Simulation summary

hexagonal Ta2WN3 in No. 187, neutral W-site vacancy, 24-atom supercell, elemental reference states; AM05 (remark: doubtful: it includes the strain energy of another functional's geometry); ΔE_f 0.3 eV
tetragonal AuGeP2 in No. 122, neutral P-site vacancy, 32-atom supercell, elemental reference states; PBEsol; ΔE_f 1.3 eV
MgPt2 in I41/amd, neutral Pt-on-Mg antisite, 24-atom cell, Mg-rich; r2SCAN; ΔE_f 2.7 eV
Sn2Ge5Si9 in P1, neutral Sn vacancy (next to 1 Ge and 3 Si), 32-atom cell, from the pure elements; vdW-DF-C09 (remark: doubtful: it includes the strain energy of another functional's geometry); ΔE_f 1.2 eV
tetragonal Pt12AgZn3 in No. 123, neutral antisite Zn on the Pt sublattice (site 2 of 5), 32-atom supercell, elemental reference states; r2SCAN+rVV10; ΔE_f -0.6 eV
tetragonal RuRh2Ga3 in No. 123, neutral antisite Ru on the Rh sublattice, 24-atom supercell, elemental reference states; r2SCAN+rVV10; ΔE_f 0.8 eV
CaY2AlO in P4/mmm, neutral Y-on-Al antisite, 30-atom cell, from the pure elements; optPBE-vdW (remark: doubtful: it includes the strain energy of another functional's geometry); ΔE_f 3.4 eV
tetragonal TiGaAl in No. 141, neutral Al-site vacancy, 24-atom supercell, elemental reference states; LDA (remark: doubtful: it includes the strain energy of another functional's geometry); ΔE_f 2.3 eV
monoclinic TiSi7C8 in No. 8, neutral antisite C on the Si sublattice (site 5 of 7), 64-atom supercell, elemental reference states; AM05 (remark: doubtful: it includes the strain energy of another functional's geometry); ΔE_f 3.6 eV
La2ScPt4Ga3 in P-4m2, neutral Ga-on-Pt antisite (site 2 of 3), 30-atom cell, from the pure elements; r2SCAN+SOC; ΔE_f 0.9 eV
trigonal Nb2WAlC2 in No. 156, neutral Nb-site vacancy (site 4 of 4), 48-atom supercell, elemental reference states; TM (remark: doubtful: it includes the strain energy of another functional's geometry); ΔE_f 4.7 eV
tetragonal MgNi9Ge2 in No. 123, neutral Ni-site vacancy (site 1 of 4), 48-atom supercell, elemental reference states; r2SCAN; ΔE_f 1.4 eV